Computed values

Ge5Sn7 (Cm) by PET-MAD-S 1.6 (machine-learned potential) -> volume per atom 30.2 Å³/atom
titanium monosilicide (P4/nmm) by SCAN -> volume per atom 15.0 Å³/atom
Sc2Mo4Al3C3 (Cmcm), +1.6% biaxial strain in the (001) plane by PBE -> volume per atom 14.6 Å³/atom
Pt2CoFe (I-4m2) by PBE -> volume per atom 13.7 Å³/atom